Calculated properties

DFT (r2SCAN) predicts that MnScSe3 (space group R-3) has a saturation magnetisation μ_0M_s of 0.41 T and a spin polarization P at the Fermi energy of 100 %.